Simulation summary

* the aqueous cleavage of the Si-Ge bond of Si(OH)2-Ge on an edge of a ten-atom cage cut from silicon and capped with H, as on a (100) face, with Si elsewhere (a cluster model of SiGe) by HF2⁻, 3 further explicit waters, etchant at 1 mol/L, associative path: B3LYP-D4/C-PCM (remark: this method missed its lab check; ωB97M-V's barriers for Ge and SiGe are far above those from measured etch rates) free energy difference at 25 °C between the two points that fix the ωB97M-V barrier (upper minus lower) 55.0 kJ/mol
* amorphous In-Ga-Zn-O (In:Ga:Zn = 1:3:6), O atom (bonded to 1 In and 2 Zn; 3.17 Å from the defect) at interstitial H (charge -1; as a hydroxyl; nearest metals Zn at 2.6 Å, Zn at 2.7 Å, Zn at 2.9 Å, Ga at 3.0 Å and In at 3.2 Å): LAK on r2SCAN geometries (remark: such values missed their lab check; a learned potential made the glass; it may ionize in a larger cell; metals trap two of the electrons, and in HSE06 such forms are almost never as stable as charge +1) ¹⁷O C_Q 4.26 MHz
* a 6-atom Zn cluster on bare InP(110), unreacted with the surface: HSE06+D3(BJ)//r2SCAN+rVV10 (remark: the same calculation in r2SCAN+rVV10 missed its lab check; the flat form isn't level) energy of the heaped or upright form relative to the flat-lying form 0.03 eV
* As-terminated GaAs(001)/Al2O3 heterostructure, As atom (bonded to 2 Ga at 2.39 to 2.48 Å and 1 Al at 2.56 Å; 4.8 Å from the defect's centre; 0.7 Å into the GaAs from the interface) at an As dangling bond (backed by two Ga and one Al) (charge -1; 0.7 Å into the GaAs from the interface) in a stack: PBEsol ΔSCF on HSE06 geometries (remark: atoms' shifts narrowly missed their lab check; one small model of the interface) defect-induced shift in the As 3d binding energy of the same atom -0.16 eV, initial-state contribution to the As 3d core-level shift relative to the same atom without the defect -0.20 eV, final-state component of the As 3d CLS vs. the same atom in the defect-free cell 0.04 eV
* wurtzite gallium(III) nitride (P6_3mc), pair made of cadmium substituting for gallium and boron substituting for gallium, in its lowest form at each charge: DD-r2SCAN (remark: not checked against measurements) lowest principal value of the elastic dipole tensor for q = -1, EF = E_VBM (positive = expansive) -8.5 eV, middle principal elastic dipole moment at charge -1, Fermi level at VBM (sign convention: positive expands the crystal) -4.8 eV, highest principal component of the elastic dipole tensor, P_max (charge state -1, Fermi level at the valence band maximum, positive for expansion of the host) -4.6 eV
* hydroxylated α-cristobalite SiO2(101) (single silanols, 4.9 OH/nm²), Si atom (in C4H13N2OSi; bonded to O and 2 N, and to O of the surface) of the adsorbed product of the step O-SiH(NMe2)2* + H2O2 → O-Si(NMe2)2(OH)* + H2O (earlier: SiH(NMe2)3 binds at O-H and loses NMe2 as HNMe2), coverage 0.61 per nm²: PBEsol ΔSCF on r2SCAN+rVV10 geometries (remark: its lab check passed, but had no case like this; the product may have lower forms) Si 2p3/2 BE (vs. E_vac of the adsorbate-free surface, one-point calibration to experiment) 107.60 eV, binding energy offset of the silicon 2p3/2 photoemission peak from the substrate's own peak -0.80 eV
* breaking of the Si-O bond by H2O attack on Si(CH3)3-OH (a molecular model of low-k organosilicate) in aqueous media, 3 further explicit waters, in pure water, direct path with no adduct: LC-ωPBE-D3(BJ)/SMD//B3LYP-D4 (remark: this method missed its lab check) ΔG‡ at 25 °C (maximum rise in G from the reactants or any prior minimum) 156.1 kJ/mol, log10 of the pseudo-first-order Eyring rate constant per bond in s⁻¹ at 25 °C in pure water -14.6
* gaseous Hf(OMe)3(PMe3), name: trimethoxo(trimethylphosphine)hafnium: ωB97M-V//ωB97X-D3(BJ) (remark: not checked against measurements) IE_ad 3.88 eV
* freestanding anatase-phase (I41/amd) TiO2 nanosheet with (101) faces and 6 cation layers, 2×1 cell, bare, doped with 2 Nd for Ti and 1 O vacancy per 39 Å² cell, dopants in the outermost cation layer: PBEsol on r2SCAN+rVV10 geometries (remark: not checked against measurements) solution energy (taking up hexagonal Nd2O3 and giving off rutile TiO2) 0.541 eV per Nd, doping-induced change in the vacuum level difference (dopant-side surface minus opposite surface) -1.72 eV
* GaAs (F-43m), Be on Ga's site at the Ga core of the Lomer edge dislocation, Burgers vector 1/2⟨110⟩, line along ⟨110⟩, glide plane (001), core structure: 5/7 ring, one defect per 16.0 Å of line: r2SCAN (remark: the crystal between the cell's cores is strongly sheared) nearest-neighbor distance of Be in bulk, q = -1 2.29 Å, net charge on the beryllium atom from Löwdin population analysis, for the bulk defect with total charge -1 1.36 e
* normal Si–Si bond plus one extra S atom near the interface of SiO2 with Si0.5Ge0.5(001) pseudomorphically strained to Si, 1.6 Å into the Si0.5Ge0.5 from interface 1: HSE06 (remark: one site in one model) total spin moment in charge state 0 0.00 μ_B, nearest-neighbour distance of the S atom (S–Si), q = 0 2.116 Å, IAO atomic charge of S for the defect in charge state 0 -0.44 e
* non-crystalline In-Ga oxide of metal composition In:Ga = 1:2, Ga atom (bonded to 5 O; 2.57 Å from the defect) at interstitial H (charge -1; as a hydroxyl; nearest metals Ga at 2.5 Å, Ga at 2.6 Å, In at 2.8 Å, In at 3.0 Å and In at 3.1 Å): r2SCAN (remark: not checked against measurements; a learned potential made the glass; metals trap two of the electrons, and in HSE06 such forms are almost never as stable as charge +1; includes a lasting rearrangement of the glass; without the cell's charged background, about 0.2 eV higher per unit of positive charge; with the core hole its sign may differ) initial-state Ga 1s core-level binding energy shift relative to the Ga average in the defect-free film -0.39 eV, Ga 1s binding energy shift without final-state effects, relative to the same atom in the absence of the defect -0.27 eV
* metallic rhodium (Fm-3m), free-standing (111) nanofilm (thickness 3.08 nm), 14 atomic layers, with 8 H atoms/nm² adsorbed in an ordered layer on the top face, 300 K, current along [1-21]: PBEsol on rescaled r2SCAN geometries (remark: not checked against measurements; functionals differ widely on its moments) Sharvin conductance per unit width 68.5 G₀/nm, specific ballistic conductance Gb/A 1.74 ×10¹⁵ S/m², specific ballistic conductance (G/A) divided by its bulk value 0.748, bulk-normalized conductivity (CRTA, same τ as bulk) 0.581, ballistic conductance relative to the clean film along the same crystal direction 0.956
* transition state of the gas-phase ligand exchange Cu(P(CH3)3)(acac) + BH3 → CuH(P(CH3)3) + BH2OC(CH3)(CHC(CH3)(O)), singlet path; acac: acetylacetonate: ωB97X-D3(BJ) breaking Cu–O bond length 2.66 Å, Mayer bond index of the breaking Cu···O bond 0.04, breaking B–H bond length 3.68 Å, Mayer bond index of the breaking B···H bond 0.00, r(Cu–H) for the bond being formed 1.55 Å, Cu–H Mayer bond order (forming bond) 0.98
* copper (Fm-3m), adsorbed I* on the (111) facet, unreconstructed, with the A step (close-packed, with a square microfacet), on the vicinal (557) surface with terraces 12.4 Å wide, one I per 7.6 Å of step, with I in the terrace's middle, in an fcc hollow, bonded to 3 Cu of the terrace: PBEsol (remark: converged only to about 0.04 eV) work function change relative to the clean surface -0.16 eV
* fluorite calcium fluoride, pair made of the calcium vacancy and lanthanum substituting for calcium, charge -1, atom: Ca with 8 F at 2.25 to 2.41 Å, 3.8 Å from the defect: HSE06 ΔSCF on r2SCAN geometries (remark: such values missed their lab check, which had only other elements) Ca 2p XPS chemical shift relative to the defect-free host -0.69 eV